Simulation summary

CaZnSe2 [R-3m]; HSE06 hybrid DFT; ΔE_f -1.32 eV/atom
ordered RuGe0.25Si0.75 [R3]; BEEF-vdW (remark: without LO-TO splitting); highest phonon wavenumber at q = 0 (without LO–TO splitting) 419 cm⁻¹
ordered Ge0.2Si0.8C [I-4]; v2-sregTM (remark: doubtful); electron effective mass 0.30 m_0
Ag7Si [Fm-3m]; r2SCAN meta-GGA; calculated energy gap 0.00 eV
Sn2Cu2Sr [C2/m], uniaxial strain ε = +1% along [001]; r2SCAN meta-GGA; atomic volume 22.5 Å3/atom
La2RbCsO4 [P-6m2]; SevenNet-0 (machine-learned potential); ΔE_f -2.64 eV/atom
Cr5Mo3 [P4/mmm]; HISS+SOC; atomic volume 12.8 Å3/atom
GaAlSc2N4 [R3m]; DFT (PBEsol); directionally averaged hole effective mass (harmonic mean) 0.660 m_0; VRH shear modulus G 142.9 GPa; aggregate Young's modulus Y (VRH) 353.8 GPa; C11 449.7 GPa; C12 129.3 GPa
TiCu5 [F-43m]; DFT (PBEsol); resistivity ρ at 300 K 77.3 μΩ·cm
HgGaSSe [R3m]; rVV10; near-Fermi-level density of states (DOS, window half-width ≈ 0.2 eV) 0.625 states/eV per atom
AlRh3 [Pm-3m], cell parameters taken from Rh3Ga; HSE06 hybrid DFT; calculated energy gap 0.00 eV
RuCu2Br6 [R-3]; r2SCAN meta-GGA; net magnetization 0.22 μB/atom
ordered Cd0.2Mg0.8O [I-4m2], shear strain of +2.25% between the [001] and [100] directions; DD-r²SCANH; calculated min. direct gap 4.865 eV
Rh2PdZn3 [P4/mmm], +0.5% biaxial strain in the (100) plane; PET-OMat-S (machine-learned potential); energy difference ΔE with respect to the unstrained lattice 0.398 meV/atom; direction-averaged in-plane stress σ_ip (positive for tension) 0.937 GPa
RuZr2N3 [P-3m1], cell parameters taken from Zr2NbN3; rev-vdW-DF2; near-Fermi-level density of states (DOS, window half-width ≈ 0.2 eV) 0.366 states/eV per atom
CoMoVTi [Imm2]; HSEsol; atomic volume 13.0 Å3/atom
AlCuNiTa [F-43m]; DFT-LDA; minimum optical phonon frequency ω_min at the Γ point (imaginary modes negative) 148.7 cm⁻¹
Mo3NbTa [I4mm]; DFT (PBEsol) (remark: doubtful); ρ × λ parallel to the c axis 9.029 10⁻¹⁶ Ω m²
Al3Hg3S3I2Br [P31m]; DFT (PBEsol); volumetric mass density 5.492 g/cm3; mean nearest-neighbour distance 2.589 Å; lattice constant a 6.386 Å; lattice constant c 9.525 Å; mean shortest distance from Br to any other atom 2.234 Å; mean shortest distance from I to any other atom 2.462 Å
RhHfLiSi [F-43m]; RPA@r²SCAN; ΔE_f -0.75 eV/atom
InTe (indium(II) telluride) [Fm-3m]; HSE06 hybrid DFT (remark: without LO-TO splitting); highest phonon wavenumber at q = 0 (without LO–TO splitting) 80 cm⁻¹
MoZn3O6 [R3], biaxial ε_∥ = -2%, (0001) plane; HSE06 hybrid DFT; calculated energy gap 3.15 eV
Zr2ScAg [P4mm]; DFT (PBEsol) (remark: without LO-TO splitting); highest phonon wavenumber at q = 0 (without LO–TO splitting) 204 cm⁻¹
ordered In0.5Al0.5P [P3m1], external pressure of 1 GPa; HSE06 hybrid DFT; atomic volume 22.6 Å3/atom